reaction MoBr$_4$(g) + 4/3 SiH$_3$CH$_3$(g) → Mo(s) + 4/3 SiBr$_3$CH$_3$(g) + 2 H$_2$(g) / CCSD(T) with measured sublimation enthalpies / reaction enthalpy ΔH at T = 298 K -3.48 eV
amorphous Si3N4 with 4.3 NH2 and 4.3 NH per nm², carrying the product of N-H* + MoF6 → N-MoF5* + HF, H2 adsorbed, 1.16 nm² cell / optB88-vdW//r2SCAN+rVV10 (remark: not checked against measurements; one patch of a glass that a learned potential made; the precursor's own reaction is doubtful; the slab has a lower form) / non-dissociative adsorption energy (negative if bound) -0.11 eV
orthorhombic Pbcn Hf$_{0.75}$Zr$_{0.25}$O$_2$, cell and ions relaxed to zero stress, single Hf$_{24}$Zr$_8$O$_{64}$ SQS cell / HSE06 on r2SCAN+rVV10 geometries / theoretical bandgap 6.36 eV
cubic zinc selenide, Si in an interstitial position / HSE06 (remark: a lower state may be missing; a charge may not be stable; this method missed its lab check on levels) / emission bandwidth at 300 K for hole capture by a center of charge +1 0.50 eV
oxygen-doped wurtzite Al$_{0.67}$Sc$_{0.33}$N (12.5% of the anion sites) with 4.17% compensating cation vacancies, stress-free, Al$_{30}$Sc$_{16}$N$_{42}$O$_6$ SQS supercell, one configuration, monodomain / HSE06 (remark: not checked against measurements) / piezoelectric modulus e$_{33}$ 2.44 C/m² / piezoelectric modulus e$_{31}$ -0.61 C/m² / piezoelectric modulus e$_{15}$ -0.21 C/m² / e$_{31}$,f -2.14 C/m²
Si (silicon) [Fd$\bar{3}$m], Zr_Si at the ESF on the (111) plane, charge state 0 / r2SCAN (VASP) (remark: not checked against measurements; a lower structure may be missing) / E$_{seg}$ at the site nearest the fault plane, negative for binding -0.521 eV / change in fault energy per 1% of sites, estimated for a dilute random solid solution -21.4 mJ/m²
amorphous oxide with a metal composition of In:Ga:Zn = 1:2:1, O atom (neighbours Ga at 1.86 Å (which has 4 O), Zn at 1.99 Å (4 O), In at 2.24 Å (5 O)), melt-quench model no. 3, without defects / HSE06 ΔSCF on r2SCAN geometries (remark: not checked against measurements; a learned potential made the glass) / core-electron binding energy shift ΔCEBE of O 1s from the O mean in the defect-free film 0.07 eV
amorphous In-Ga-Zn oxide (In:Ga:Zn = 2:1:2), O atom (bonded to 2 In and 2 Zn; 2.90 Å from the defect) at interstitial H (charge -1; as H on metal; nearest metals Zn at 1.6 Å, Ga at 1.8 Å, In at 3.0 Å, Zn at 3.5 Å and In at 3.5 Å) / r²SCAN (remark: such values missed their lab check; a learned potential made the glass; usually not the lowest form at this charge; includes a lasting rearrangement of the glass) / ¹⁷O NMR quadrupolar coupling parameter C_Q -1.85 MHz / electric field gradient asymmetry parameter 0.50
fluorite-type scandium dihydride [Fm$\bar{3}$m], DFT-r2SCAN optimised crystal structure / LAK + Boltzmann transport with a constant mean free path (remark: not checked against measurements) / transverse orbital magnetoresistance Δρ/ρ at Bλ = 100 T nm (averaged over three axes) 0.047 % / transverse orbital magnetoresistance Δρ/ρ at Bλ = 1000 T nm (averaged over three axes) 4.2 % / orbital contribution to the longitudinal magnetoresistance at Bλ = 100 T nm, averaged over x, y and z 0.058 % / orbital contribution to the longitudinal magnetoresistance at Bλ = 1000 T nm, averaged over x, y and z 4.9 %
InGaZnO4 [P2/m], Sn on Ga's site next to a vacancy of Ga, Ga and Zn ordered in rows, charge -1, spin 1/2, about C1 symmetry, nucleus: Ga with 5 O at 1.85 to 2.21 Å, 1.88 Å from the atom with the most spin / HSE06 (remark: this charge is never the stable one; the isotropic part lacks core polarization) / Fermi contact term for ⁶⁹Ga -91.5 MHz / axial hyperfine coupling constant b of ⁶⁹Ga (with A∥ = a + 2b) -0.81 MHz
aqueous SiHF-Si + H2O reaction (Si–Si cleavage, (100)-like edge of the H-capped Si10 cage), neat H₂O, associative path, 3 added explicit H₂O / ωB97M-V/SMD//B3LYP-D4 (remark: this method missed its lab check) / electronic part (gas phase) of the Gibbs activation barrier at 25 °C 80.6 kJ/mol / continuum solvation correction ΔΔG_solv to the free-energy barrier at 25 °C -52.9 kJ/mol / zero-point component ΔE$_{ZPE}$ of the Gibbs activation energy at 25 °C 1.2 kJ/mol / thermal enthalpy component of the free energy barrier at 25 °C 0.3 kJ/mol / entropic contribution (−TΔS‡) to the Gibbs free energy of activation at 25 °C 43.7 kJ/mol
hydroxylated m-ZrO$_2$($\bar{1}$11) with 4.5 × 10¹⁴ bridging OH/cm², reaction O-H* + Mo(NtBu)2(NMe2)2 → O-Mo(NtBu)2(NMe2)* + HNMe2 (Mo(NtBu)2(NMe2)2 = bis(tert-butylimido)bis(dimethylamido)molybdenum), 1.33 nm² periodic slab, gas held at 10 Pa / transition-state theory on HSE06-D3(BJ)//r2SCAN+rVV10 (remark: r2SCAN+rVV10 missed its lab check on sticking probabilities; a lower path may exist) / log10 γ (γ = reaction probability per collision) at 250 °C 0.0
gas-phase reaction InBr3(NH2Me) → InBr3 + MeNH2 / a collision-limit estimate on PBE0-D3(BJ) (remark: not checked against measurements) / log10(k∞,max/s⁻¹) at 200 °C 4.0 / log10(k∞,max/s⁻¹) at 300 °C 6.5 / log10(k∞,max/s⁻¹) at 400 °C 8.2
CH$_3$C overlayer on Ir(111), supercell area of 1.03 nm² / rev-vdW-DF2 / mean energy of formation per adsorbate from CH$_4$(g) and H$_2$(g) at 1.0 per nm² 0.64 eV / mean energy of formation per adsorbate from CH$_4$(g) and H$_2$(g) at 2.9 per nm² 0.71 eV / mean energy of formation per adsorbate from CH$_4$(g) and H$_2$(g) at 3.9 per nm² 0.75 eV / mean energy of formation per adsorbate from CH$_4$(g) and H$_2$(g) at 4.8 per nm² 0.80 eV / mean energy of formation per adsorbate from CH$_4$(g) and H$_2$(g) at 5.8 per nm² 0.84 eV / mean energy of formation per adsorbate from CH$_4$(g) and H$_2$(g) at 6.8 per nm² 0.89 eV
gas-phase reaction ZnMe(SiH3) → Zn(SiH3) + Me / a collision-limit estimate on PBE0-D3(BJ) (remark: not checked against measurements) / log10(k∞,max/s⁻¹) at 200 °C -13.8 / log10(k∞,max/s⁻¹) at 300 °C -8.3 / log10(k∞,max/s⁻¹) at 400 °C -4.4
gas-phase cleavage of the parent ion RhCl2(NH2)⁺ into the fragment ion RhCl(NH2)⁺ and atomic Cl / ωB97M-V//ωB97X-D3(BJ) (remark: not checked against measurements) / reaction energy for dissociation at 0 K 2.17 eV
polar orthorhombic (Pca21) ZrO2 with Lu on 12.5% of the cation sites and compensating vacancies on 3.12% of the O sites, stress-free, one quasi-random Zr28Lu4O62 cell, single domain, axis 1 the long one and 3 along the polarization as counted from fluorite / LDA (remark: not checked against measurements; the polar phase is strongly distorted; the atoms moved further after the cell was relaxed, which leaves some stress) / elastic constant C$_{11}$ 302 GPa / elastic constant C$_{22}$ 402 GPa / elastic constant C$_{33}$ 370 GPa / elastic constant C$_{23}$ 143 GPa / elastic constant C$_{13}$ 90 GPa / elastic constant C$_{12}$ 156 GPa
RbAu$_4$In$_6$ [P$\bar{6}$m2], DFT-r2SCAN optimised crystal structure / r²SCAN / ρλ along the a axis at constant λ 22.1 ×10⁻¹⁶ Ω m² / ρ₀λ product along c (constant mean free path approximation) 12.4 ×10⁻¹⁶ Ω m² / ρλ (constant λ, from direction-averaged σ) 17.5 ×10⁻¹⁶ Ω m²
methyl-terminated OSG (SiCOH) with Me/Si = 1.0 (Si$_{22}$C$_{22}$O$_{33}$H$_{66}$ cell), reaction Si-O + H2 → Si-H + H-O of one molecule with one Si-O bond, at one 1.63 Å bond picked as typical, with the attacked Si bonded to 3 O and 1 C, and the leaving O to 2 Si at an angle of 148° to the bond, before the molecule comes / r2SCAN+rVV10 (remark: the glass is a bond-switching model) / net charge on the attacked Si by Bader partitioning 3.15 e / q$_{Bader}$(leaving O) -1.65 e
hydroxylated ($\bar{1}$11)-oriented monoclinic HfO$_2$ surface with 2.3 × 10¹⁴ terminal and 2.3 × 10¹⁴ bridging OH per cm², band of the symmetric C-H stretch of CH3 bonded to C (one mode per cell) at the reacting site after the step O-H* + ZnEt2 → O-ZnEt* + C2H6, 1.3 nm² surface cell / rev-vdW-DF2 (remark: the product may have lower forms) / average length of the bonds undergoing the stretching vibration 1.105 Å
the reaction Al(C2H5)2* → Al(C2H5)* + C2H5* on Al-terminated θ-CuAl2(001) / RPBE//rev-vdW-DF2 / activation energy (E$_a$) relative to the adsorbed reactant state 0.04 eV
H loss from CH$_3$CCH$_2$* to give CH$_2$CCH$_2$* and H* on the N-terminated (10$\bar{1}$1) facet of epsilon-TaN / rev-vdW-DF2 (remark: this method missed its lab check) / activation energy (E$_a$) relative to the adsorbed reactant state 0.38 eV
dried non-crystalline SiO$_2$ featuring exposed, strained Si sites and free OH groups at an areal density of 1.4 nm⁻², reaction Mo(CO)6 → Mo(CO)5* + CO, surface cell area 1.45 nm² / optB88-vdW//r2SCAN+rVV10 (remark: not checked against measurements; one patch of a glass that a learned potential made; the slab has a lower form) / reaction energy from the separated reactants to the adsorbed products 0.03 eV / reaction energy between isolated reactants and isolated products 0.40 eV / energy required to desorb the gaseous product 0.37 eV
bare (010) surface of NiSi (space group Pnma, b < a and b < c), surface Ni atom (bonded to 4 Si, and to 2 Si of the adsorbate; 0.2 Å above the adsorbate-free surface's top heavy atom) beside reacted Si2H6 (split into H4Si2 (on Ni) and 2 × H (on Si)), coverage 0.89 × 10¹⁴ cm⁻² / r2SCAN on r2SCAN+rVV10 geometries (remark: the thin slab distorts; the surface is metastable, as it has a lower form; other products may be lower) / Ni Bader charge (ground state) -0.64 e / Bader atomic charge q(Ni) in the core-hole final state, hole charge counted -0.21 e